Simulation summary

MgGa4As4Se (R3m, rhombohedral), in the MgAl4As4Se lattice by DFT-HSE06 -> mean distance to the nearest neighbour 2.469 Å, mean distance from the Ga site to its 4 nearest neighbours 2.465 Å
Na2PbHgCl6 (R3, rhombohedral), uniaxial ε_[1-100] = +1.5%, ε⊥ = 0 by DFT-r2SCAN -> mean distance to the nearest neighbour 2.726 Å, shortest distance from Pb to its first shell of neighbours 2.837 Å, longest distance from Pb to its first shell of neighbours 2.980 Å
InGaN2 (P-4m2, tetragonal), ε_biax = +2% in the (100) plane, all other strains zero by DFT-r2SCAN -> mean distance to the nearest neighbour 2.044 Å, shortest distance from In to its first shell of neighbours 2.169 Å, longest distance from In to its first shell of neighbours 2.176 Å
La2Ir2Ni (Immm), +4.5% biaxial strain in the (001) plane, other dimensions held by DFT-r2SCAN -> mean distance to the nearest neighbour 2.763 Å, shortest distance from Ni to its first shell of neighbours 2.630 Å, longest distance from Ni to its first shell of neighbours 2.630 Å
Ru2Ni2GeSi (P4mm, tetragonal), in the Pt2Ni2GeSi lattice by DFT-r2SCAN -> mean distance to the nearest neighbour 2.374 Å, mean distance from the Ru site to its 13 nearest neighbours 2.808 Å
Mg2CdP2 (P3m1, trigonal), in the Mg2ZnP2 lattice by DFT-r2SCAN -> mean distance to the nearest neighbour 2.544 Å, mean distance from the Cd site to its 7 nearest neighbours 2.709 Å
DyRuAsO (P4/nmm, tetragonal), in the LaRuAsO lattice by DFT-PBEsol -> mean distance to the nearest neighbour 2.358 Å, mean distance from the Dy site to its 4 nearest neighbours 2.284 Å
Hf2GaC (R-3m), on the lattice of Ti2GaC by DFT-r2SCAN -> mean distance to the nearest neighbour 2.312 Å, mean distance from the Hf site to its 3 nearest neighbours 2.174 Å
B1 ZrC, ε_biax = +3% in the (110) plane, all other strains zero by DFT-r2SCAN -> mean distance to the nearest neighbour 2.391 Å, shortest distance from C to its first shell of neighbours 2.391 Å, longest distance from C to its first shell of neighbours 2.426 Å
HfCuSi2 (P4/nmm, tetragonal), ε_biax = +2.4% in the (001) plane, all other strains zero by DFT-r2SCAN -> mean distance to the nearest neighbour 2.565 Å, shortest distance from Hf to its first shell of neighbours 2.789 Å, longest distance from Hf to its first shell of neighbours 3.028 Å
Si2GeSn (Cm, monoclinic), uniaxial ε_[010] = -1.5%, ε⊥ = 0 by DFT-r2SCAN -> mean distance to the nearest neighbour 2.433 Å, shortest distance from Si to its first shell of neighbours 2.359 Å, longest distance from Si to its first shell of neighbours 2.569 Å
SrZrN2 (P4/nmm, tetragonal), in the SrTiN2 lattice by DFT-r2SCAN -> mean distance to the nearest neighbour 2.075 Å, mean distance from the Zr site to its 5 nearest neighbours 2.059 Å